At the HSE06 level, a neutral vacancy on the Hf sublattice (V_{Hf}) (site 2 of 2) in hexagonal Hf4ZnGaN2 (P-6m2, no. 187) (pure-element reservoirs, 32-atom supercell) (remark: doubtful: it includes the strain energy of another functional's geometry) shows an E_f of 3.48 eV.
According to PET-OMat-S (machine-learned potential), neutral antisite Ca on the In sublattice (Ca_{In}) (6-fold site) in monoclinic CaPd6In6 (C2/m, no. 12) (pure-element reservoirs, 26-atom supercell) has an E_f of 0.01 eV.
According to PET-OMat-S (machine-learned potential), a neutral vacancy on the Fe sublattice (V_{Fe}) in tetragonal FeRh2Al3 (P4/mmm, no. 123) (pure-element reservoirs, 24-atom supercell) has an E_f of 1.05 eV.
According to optB86b-vdW, a neutral Ba vacancy in BaTiH4 (R-3m) (42-atom cell, from the pure elements) (remark: doubtful: it includes the strain energy of another functional's geometry) has an E_f of -2.23 eV.
At the r2SCAN level, a neutral Nb vacancy (site 2 of 4) in Nb4WCr3N4 (P4mm) (48-atom cell, from the pure elements) shows an E_f of 3.47 eV.
According to rVV10, a neutral Se vacancy (site 1 of 5) in Hf3Ti2Se10 (P-3m1) (45-atom cell, from the pure elements) has an E_f of 3.40 eV.
At the PBEsol level, a neutral vacancy on the Ba sublattice (V_{Ba}) (site 1 of 2) in trigonal Ba3ScFe2O9 (P-3m1, no. 164) (pure-element reservoirs, 30-atom supercell) shows an E_f of 8.10 eV.
According to PET-MAD-S 1.6 (machine-learned potential), a neutral Cu vacancy (site 2 of 3) in CaAg2Cu9 (C2/m) (36-atom cell, from the pure elements) has an E_f of 0.72 eV.